Calculated properties

r2SCAN predicts that Cr2AlC MAX phase in P63/mmc has a density of 5.427 g/cm³, a mean distance to the nearest neighbour of 2.128 Å, a lattice constant a of 2.829 Å, a lattice constant c of 12.62 Å and a mean distance from the Cr site to its 3 nearest neighbours of 1.955 Å. Experimentally, it has a density of 5.24 g/cm³ (theoretical density from lattice parameters) and a = 2.86, c = 12.8 Å.